DFT results

free pair of neutral nitrogen and barium atoms, lowest electronic state found, head-on collision, vs. center-of-mass energy | scalar-relativistic PBE0 (remark: not checked against measurements) | distance of closest approach at 1000 eV: 0.4597 angstrom | distance of closest approach at 3000 eV: 0.2962 angstrom
free pair of neutral barium and lutetium atoms, lowest electronic state found, head-on collision, vs. center-of-mass energy | scalar-relativistic MP2 (remark: not checked against measurements; less sure, as one determinant describes the pair poorly) | distance of closest approach at 1 eV: 2.658 angstrom | distance of closest approach at 10 eV: 1.894 angstrom
free pair of neutral iron and tellurium atoms, lowest electronic state found, head-on collision, vs. center-of-mass energy | scalar-relativistic CCSD(T) (remark: not checked against measurements; less sure, as one determinant describes the pair poorly) | distance of closest approach at 100 eV: 1.109 angstrom
an isolated pair of neutral Ca and Nb atoms, lowest electronic state found, head-on collision, by centre-of-mass energy | scalar-relativistic ωB97M-V (remark: not checked against measurements) | distance of closest approach at 1000 eV: 0.567 angstrom | distance of closest approach at 3000 eV: 0.3884 angstrom